Calculated properties

With r2SCAN+rVV10, we obtain for the etch step (*O)2SiCl2 + HCl(g) + H2O(g) → (*O)SiCl3 + *OH + H2O(g) (HCl breaking the Si-O back bond, with H2O as the proton's relay) on hydroxylated α-quartz SiO2(0001) (9.7 geminal silanols/nm²) (1.44 nm² cell) a product Si-Cl bond length (new bond) of 2.04 angstrom and a product O-H bond length (new bond) of 0.97 angstrom.